Computed values

1. reaction of SiHCl(NH₂)₂ with NH₃ to form SiH(NH₂)₃ and HCl in the gas phase: ωB97M-V//ωB97X-D3(BJ) (remark: this method missed its lab check on activation energies) TS enthalpy at 298 K relative to separated reactants (singlet pathway, step 2 of 2) 9.5 kJ mol⁻¹